Simulation summary

| Crystal | Symmetry | Functional | Volume [Å³/atom] |
|---|---|---|---|
| IrSbAs | No. 14 | r2SCAN | 20 |
| Lu12AsPS8 | No. 38 | r2SCAN+rVV10 | 20 |
| CaGa2As2O7 | No. 155 | MACE-MPA-0 (machine-learned potential) | 16 |
| Pb3SSeTe | C2/m | HSE06 | 30 |
| Sc4TeSe3Cl4 | No. 42 | rev-vdW-DF2 | 26 |
| KRhSe2 | No. 164 | r2SCAN+rVV10 | 23 |
| Hf4In2BN | No. 164 | PBEsol | 17 |
| Al5As3Se3 | No. 25 | PBEsol | 24 |